First-principles data

Task: estimate the r²SCAN+rVV10 result for a random substitutional alloy of ZnIn<sub>2</sub>Se<sub>2</sub>Te<sub>2</sub> (space group I-4, No. 82).
Answer: mean nearest neighbour distances (Zn–Se) 2.48 Å, mean nearest neighbour distances (Zn–Te) 2.64 Å, mean nearest neighbour distances (In–Se) 2.62 Å and mean nearest neighbour distances (In–Te) 2.79 Å